According to PET-MAD-S 1.6 (machine-learned potential), PdGa2 (#140) has a volume of 16.1 Å³ per atom.